Calculated properties

the aqueous cleavage of the Si-N bond of Si(NH2)F2-NHSiH3 (a cluster model of silicon nitride) by F⁻, 3 further explicit waters, etchant at 1 mol/L, associative path; LC-ωPBE-D3(BJ)/SMD//B3LYP-D4 (remark: this method missed its lab check); Gibbs energy of the seventh transition state relative to the separated reactants (Si-N breaks, 25 °C): 24.0 kJ/mol; Gibbs free energy of the product complex relative to the separated reactants at 25 °C: -45.3 kJ mol⁻¹
alpha-quartz silicon(IV) oxide in P3221, Ir-for-Si substitution, overall spin moment 2 μB when the defect charge is +1, 3 μB when it is 0, metastable arrangement when it is +1; r2SCAN meta-GGA (remark: such values missed their lab check); relaxation energy in charge state +1, from the equilibrium geometry of charge state 0: 1.05 eV; Huang-Rhys parameter for charge state +1, from the relaxed geometry of charge state 0: 39; effective phonon energy at charge +1, +1/0 configuration coordinate: 20 meV; relaxation energy in charge state 0, from the equilibrium geometry of charge state +1: 1.14 eV; Huang-Rhys parameter for charge state 0, from the relaxed geometry of charge state +1: 38; effective phonon energy at charge 0, +1/0 configuration coordinate: 23 meV
cubic yttrium sesquioxide, Sb-for-Y substitution, charge -2, on the Y site with 6 O at 2.25 to 2.33 Å, atom: O with 1 Sb at 2.11 Å and 3 Y at 2.20 to 2.32 Å, 2.1 Å from the defect; r²SCAN ΔSCF (remark: such values missed their lab check); binding-energy shift of the O 1s photoemission peak from its position in the defect-free material: -0.31 eV; initial-state term of ΔE_B(O 1s) (defective minus perfect crystal): -0.07 eV; screening contribution to the O 1s binding-energy shift with respect to the pristine crystal: -0.24 eV
an In vacancy with added H near the interface of amorphous HfO2 on amorphous In3GaZn2O8, 3.2 Å into the amorphous In3GaZn2O8 from interface 1; r2SCAN meta-GGA (remark: one site in one model; includes a wider rearrangement of the stack; a broken-symmetry spin state; not checked against measurements); hydrogen binding energy (positive when bound, relative to the free atom) for a charge-conserving reaction at q = +2: 4.70 eV
TiN (titanium(III) nitride) in Fm-3m, freestanding 0.64-nm-thick (100)-oriented thin film, 3 layers of atoms, upper face decorated with ordered fluorine adatoms at an areal density of 5.6 nm⁻²; PBEsol on rescaled r²SCAN geometries (remark: not checked against measurements); adsorption energy per F atom relative to ½ F2 (negative = bound, no ZPE): -4.00 eV
hafnon (hafnium(IV) silicate), N-for-O substitution, charge +2, spin 1/2, about C1 symmetry, nucleus: O with 1 Si at 1.60 Å and 2 Hf at 2.14 to 2.33 Å, 2.48 Å from the atom with the most spin; r²SCAN on HSE06 geometries (remark: a lower, rearranged state exists); quadrupolar coupling constant χ of oxygen-17: -2.76 MHz; Voronoi atomic spin population ρ: 0.059 electrons
WSi2 (tungsten silicide) in I4/mmm, Co at an interstitial site; optB86b-vdW on r²SCAN geometries (remark: not checked against measurements; may not be converged with the cell's size; the lone guest isn't fully relaxed); solution energy of Co relative to bulk Co: 1.79 eV
antipolar orthorhombic (Pbca) Hf0.5Zr0.5O2 with V on 6.25% of the cation sites and N on 3.12% of the anion sites, stress-free, one quasi-random Hf15Zr15V2O62N2 cell; HSE06 on r²SCAN+rVV10 geometries (remark: not checked against measurements); shift of the highest occupied level from its position in the polar Pca2_1 phase, using anion alignment: -0.15 eV; CBM relative to the polar Pca21 phase's CBM, anion-aligned: -0.03 eV
antipolar o-ZrO2 (Pbca) containing 3.12% La and 3.12% Ga on a cation basis plus compensating V_O on 1.56% of the O sublattice, fully relaxed, single Zr30LaGaO63 SQS; r²SCAN+rVV10 (remark: not checked against measurements); shortest pseudocubic lattice parameter: 5.036 Å; intermediate-length cell edge in the pseudocubic setting: 5.095 Å; longest pseudocubic lattice parameter: 5.258 Å
reaction CoH(CO)4(g) + e⁻ → CoH(CO)3⁻(g) + CO⁺(g) + e⁻; ωB97M-V//ωB97X-D3(BJ) (remark: not checked against measurements; the double hybrid and the other functionals disagree); thermochemical threshold E_th(0 K): 14.00 eV
amorphous Si3N4 with 4.3 NH2 and 4.3 NH per 100 Å² of surface, reaction [CH3O3S]* + Ru(tmm)(CO)3 → [CH3O3S]Ru(tmm)(CO)2* + CO (Ru(tmm)(CO)3 = tricarbonyl(trimethylenemethane)ruthenium) at a full inhibitor layer of methanesulfonic acid (bound by MeSO3H + NH2* → CH3SO3* + NH3; 3.4 per nm²), lateral cell area: 1.16 nm²; r²SCAN+rVV10 (remark: an unconfirmed saddle; one patch of a glass that a learned potential made; the slab has a lower form); r‡(Ru–O) for the reacting atoms: 2.64 Å; r‡(Ru–C) for the reacting atoms: 2.81 Å
AlAs (aluminium arsenide), Si-for-Al substitution complexed with a vacancy on the Al sublattice, most stable configuration on the diffusion path; r2SCAN meta-GGA (remark: not checked against measurements); relaxation volume (charge state -2, electron reservoir at the VBM): -14.7 Å^3; V_rel (q = -2, E_F = CBM): -8.4 Å^3
CH3NH2 on Si-terminated TiSi(210) (b < c < a setting); rev-vdW-DF2 (remark: this method missed its lab check); adsorbate binding energy (negative = attractive): -1.38 eV; formation energy w.r.t. CH4(g) + NH3(g) + H2(g): -0.34 eV
gas-phase dissociative ionization e⁻ + GeCl3(OiPr) → GeCl2(OiPr) + Cl⁺ + 2 e⁻; PBE0-D3(BJ)//ωB97X-D3(BJ) (remark: not checked against measurements); thermochemical threshold E_th(0 K): 16.78 eV
InGaZnO4 (indium gallium zinc oxide) in P2/m, Si-for-Ga substitution complexed with a vacancy on the Zn sublattice, Ga and Zn ordered in rows, charge -1, atom: O with 1 Si at 1.65 Å and 2 Zn at 2.00 to 2.04 Å, 1.6 Å from the defect; r2SCAN meta-GGA; net Bader charge on O in the ground state: -1.51 e; Δq_Bader(O) relative to the pristine bulk: -0.21 e
Ca- and W-codoped o-ZrO2 (Pca2₁), Ca at 6.25% and W at 6.25% of the cation sublattice, unstressed, one Zr28Ca2W2O64 special quasi-random structure, single-domain, long axis labelled 1, positive 3 along the polarization relative to the fluorite parent phase; r²SCAN+rVV10 (remark: not checked against measurements); piezoelectric stress constant e33: -1.82 C/m2; piezoelectric stress constant e31: -2.08 C/m2; piezoelectric stress constant e32: -1.96 C/m2; piezoelectric stress constant e15: -0.27 C/m2; piezoelectric stress constant e24: 0.76 C/m2
Si(100)-(2×1), with one H on each dimer atom, surface Si atom (bonded to 3 Si, and to Ru of the adsorbate; 1.3 Å below the adsorbate-free surface's top heavy atom; one of 2 alike) beside the adsorbed product of the step Si-H* + RuCp2 → Si-Ru(C5H5)* + CpH, coverage 0.85 per nm²; r²SCAN ΔSCF on r²SCAN+rVV10 geometries (remark: its lab check passed, but had no case like this; the product may have lower forms); BE(Si 2p3/2) relative to E_vac of the surface prior to adsorption (single-line experimental calibration): 103.55 eV; E_B(Si 2p3/2) − E_B(substrate Si 2p3/2): -0.30 eV; Si 2p3/2 initial-state shift vs. the substrate line: -0.21 eV; final-state component of the Si 2p3/2 CLS (referenced to the substrate line): -0.09 eV
amorphous HfO2 on an amorphous InGaZnO4 substrate, O atom (bonded to 2 Zn at 1.85 to 1.87 Å and 1 In at 2.01 Å; 3.8 Å from the defect's centre; at the interface) at an O vacancy with added F (charge +1; 0.8 Å into the amorphous InGaZnO4 from the interface) in a stack; PBEsol ΔSCF on HSE06 geometries (remark: atoms' shifts narrowly missed their lab check; one small model of the interface; includes a wider rearrangement of the stack; atoms move off their sites); oxygen 1s binding energy minus its average over the interior of the amorphous InGaZnO4 lacking the defect: -0.31 eV; initial-state part of ΔE_B(O 1s) w.r.t. the mean E_B of interior sites in amorphous InGaZnO4 with the defect absent: -0.39 eV; final-state contribution to the O 1s core-level shift relative to the mean line inside defect-free amorphous InGaZnO4: 0.08 eV
MgO in Fm-3m, Al on Mg's site, charge +1; HSE06 hybrid DFT; direction-independent on-site spring constant k of aluminum: 17.0 eV/Å²
overlayer of atomic oxygen on the Sc/Si-terminated (010) surface of ScSi (lattice parameters c < a < b), simulation cell of 1.16 nm² in the surface plane; r²SCAN+rVV10//rev-vdW-DF2 (remark: not checked against measurements; lies above a mixture of thinner and denser layers in rev-vdW-DF2; the program warned about an electronic state); average formation energy per adsorbate at a coverage of 5.2 nm⁻², relative to gas-phase O2: -4.24 eV; average formation energy per adsorbate at a coverage of 6.9 nm⁻², relative to gas-phase O2: -4.31 eV
bare Cu(110) following oxygen adsorption, 2.8 × 10¹⁴ cm⁻² O added, removal of one surface atom as Cu(g), lateral cell area of 0.72 nm²; r²SCAN+rVV10 (remark: not checked against measurements; a rebuilt layer, which a real surface needn't reach; an upper bound); E_rem, lowest value among the sites found, any ligands sourced from the surface: 4.38 eV
the gas-phase reaction ZrI(NMe2)3 → ZrI(NMe2)2 + NMe2; a collision-limit estimate on ωB97M(2)//PBE0-D3(BJ) (remark: not checked against measurements); log10 of an upper bound on the high-pressure rate constant in s⁻¹ at 200 °C: -22.6; log10 of an upper bound on the high-pressure rate constant in s⁻¹ at 300 °C: -15.1; log10 of an upper bound on the high-pressure rate constant in s⁻¹ at 400 °C: -9.9
AlN glass, one Kr atom, site of lowest insertion energy in one supercell, nearest atom of the unperturbed glass 2.5 Å from its center, tightest contact Kr–Al 2.61 Å; r²SCAN on r²SCAN+rVV10 geometries (remark: not checked against measurements; a learned potential made the glass); solution energy E_sol (gas-phase reference, negative = bound): 2.87 eV
bare Mo(110) slab, H2 adsorbed on a full inhibitor layer of methanethiol (bound by MeSH → CH3S* + ½ H2; 7.8 per nm²), surface cell area 1.54 nm², p = 10 Pa; transition-state theory on rev-vdW-DF2//r²SCAN+rVV10 (remark: r2SCAN+rVV10 missed its lab check on layers' densities and losses); log10(θ) at adsorption-desorption equilibrium for the intact molecule, 250 °C, reactions ignored: -6.7